Computed values

[r2SCAN meta-GGA] TiB2 (P6/mmm), AlB2-type structure, in tension along [0001], other stresses relaxed: interatomic distance of the most elongated Ti-B neighbor pair at 0% strain in tension = 2.376 Å, interatomic distance of the most elongated Ti-B neighbor pair at 1% strain in tension = 2.385 Å, interatomic distance of the most elongated Ti-B neighbor pair at 2.5% strain in tension = 2.400 Å, interatomic distance of the most elongated Ti-B neighbor pair at 5% strain in tension = 2.424 Å, interatomic distance of the most elongated Ti-B neighbor pair at 7.5% strain in tension = 2.450 Å, interatomic distance of the most elongated Ti-B neighbor pair at 10% strain in tension = 2.476 Å